First-principles data

## SrMg₂N₂ in P3̄m1
r2SCAN+U ΔSCF, scaled to measurement results
predicted lowest Ce³⁺ 4f → 5d excitation energy: 1.92 eV

## Mg₃ZnO₄ in I4/mmm
r2SCAN+rVV10 results
G: 121 GPa
Young's modulus: 295 GPa

## Ni₁₆CuSn₃GePTeSe in I4mm
r2SCAN, for its lowest face results
surface energy γ: 0.29 J m-2
work function: 4.37 eV

## NaLiSc2Hf4S12 in Cm
HSE06 results
computed Eg (direct): 2.73 eV
computed band-gap energy (incl. SOC): 2.18 eV

## MgPt₂ in Fd3̄m
r2SCAN results
heat of formation: -0.58 eV per atom

## Ni₅AuB₄ in C2/m
PBEsol results
crystal density: 9.83 g/cm³
energy relative to the most stable decomposition products: 43 meV per atom
total density of states (TDOS) at EF: 0.36 per eV per atom

## BaSrCu₂TeSeF₂ in P4/nmm
HSE06 results
computed energy band gap: 2.16 eV

## rock-salt cerium monocarbide
r2SCAN results
net spin moment: 0.00 μB/atom

## CoGaB in Cmcm
r2SCAN results
volume: 10.5 Å^3/atom

## silver bismuth disulfide in R3̄m
r2SCAN+rVV10 results
crystal density: 7.04 g/cm³
energy relative to the most stable decomposition products: 60 meV per atom
cohesive energy: 3.24 eV per atom
total density of states (TDOS) at EF: 0.31 per eV per atom
measured: AgBiS2 (matildite, P-3m1): density 6.9 g/cm³

## LaSb3S6 in P21/m
r2SCAN+D4 results
crystal density: 4.49 g/cm³
energy relative to the most stable decomposition products: 2 meV per atom

## BaNd₂S₄ in Pnma, (302) facet
r2SCAN+rVV10 results
E_surf: 0.83 J m-2

## CrSi₂N₄ in P6₃/mmc, (101̄0) facet
r2SCAN+rVV10 results
WF: 6.75 eV

## MnPtSb in F-43m, (110) surface
r2SCAN results
WF: 4.60 eV

## CsZr₂I₅ in P1̄
r2SCAN+rVV10 results
weighted surface energy γ̄ (Wulff shape): 0.20 J m-2
fraction of the Wulff shape covered by the predominant {hkl} family: 53 %
ECS flatness: 2.6
elongation of the Wulff shape: 1.5
sphericity of the equilibrium crystal shape: 0.74
5 nm particle formation energy: -1.117 eV per atom

## Ga₂ThI₆ in P2₁/c, Te-on-I substitution
the study of a defect (r2SCAN+rVV10, against HSE06's band edges, with one trapped carrier's self-interaction removed) results
ΔHf of the defect at EF = E_VBM + Eg/2 in its most favorable growth limit: 0.56 eV